Computed values

formula, symmetry, system, method, volume [Å³/atom]
tetragonal ordered Mg0.8Zn0.2O, "I4/m, no. 87", -1% biaxial strain in the (001) plane, PET-OMAD-S (machine-learned potential), 9.3
monoclinic ordered Ga0.5Al0.5As0.5Sb0.5, "C2/m, no. 12", -, GGA-PBEsol, 20.3